baddeleyite (ZrO2), complex of substitutional Ti on the Zr site and the O self-interstitial (Ti(Zr)–O(i)), charge -1, spin 1/2, about C1 symmetry, nucleus: Ti with 7 O at 1.84 to 2.61 Å, part of the defect, 3.64 Å from the atom with the most spin; r²SCAN on HSE06 geometries (remark: not checked against measurements; this charge is never the stable one; the sign means little, as η is near 1); ⁴⁷Ti QCC: -25.5 MHz
anatase (TiO2), substitutional Ni on the Ti site (NiTi), charge +1, spin 1/2, about Cs symmetry, nucleus: Ti with 6 O at 1.93 to 1.98 Å, 5.55 Å from the atom with the most spin; DD-PBE0 on HSE06 geometries (remark: not checked against measurements; a lower, rearranged state exists); ⁴⁷Ti QCC: 8.25 MHz
antiferrodistortive SrTiO3, substitutional Co on the Ti site (CoTi), charge -2, spin 3/2, about Ci symmetry, nucleus: Ti with 6 O at 1.82 to 2.05 Å, 3.85 Å from the atom with the most spin, mean of 2 alike; r²SCAN on HSE06 geometries (remark: not checked against measurements; some of the distortion may be the host's own); ⁴⁷Ti QCC: -17.4 MHz